Simulation summary

a-Al2O3/a-InGaZn4O7 stack, mean line of the regular In atoms inside the amorphous InGaZn4O7 in a stack | r²SCAN ΔSCF on HSE06 geometries (remark: one small model of the interface) | difference of the In 3d binding energy from that of gaseous InCl3 (the solid's counted from the valence band maximum of amorphous InGaZn4O7, and the gas's from the vacuum level): -10.08 eV
Al2O3/In0.5Ga0.5As(001) stack (As-terminated substrate), mean line of the regular In atoms inside the In0.5Ga0.5As in a stack | HSE06 ΔSCF (remark: one small model of the interface; the alloy is an ordered stand-in) | difference of the In 3d binding energy from that of gaseous InCl3 (the solid's counted from the valence band maximum of In0.5Ga0.5As, and the gas's from the vacuum level): -9.48 eV
pseudomorphic In0.5Al0.5As on In0.5Ga0.5As(001), mean line of the regular In atoms inside the In0.5Al0.5As in a stack | r²SCAN ΔSCF on HSE06 geometries (remark: one small model of the interface; the alloy is an ordered stand-in; includes this model's interface dipole) | difference of the In 3d binding energy from that of gaseous InCl3 (the solid's counted from the valence band maximum of In0.5Ga0.5As, and the gas's from the vacuum level): -9.19 eV
a-Al2O3/a-In3GaZn2O8 stack, mean line of the regular In atoms inside the amorphous In3GaZn2O8 in a stack | HSE06 ΔSCF (remark: one small model of the interface) | difference of the In 3d binding energy from that of gaseous InCl3 (the solid's counted from the valence band maximum of amorphous In3GaZn2O8, and the gas's from the vacuum level): -11.09 eV